Computed values

Q: What does GW (G₀W₀@HSE06) give for tetragonal CaWO4?
A: The theoretical bandgap energy is 6.91 eV.

Q: What does r²SCAN+rVV10 give for ordered Mg0.5Cd0.5Se [P-4m2, #115]?
A: The theoretical bandgap energy is 2.04 eV.

Q: What does HSE06 give for LiCr3O(PO4)3 [P21/m]?
A: The theoretical bandgap energy is 1.62 eV.

Q: What does HSE06 give for Na2C2O4 [P21/c]?
A: The theoretical bandgap energy is 5.18 eV.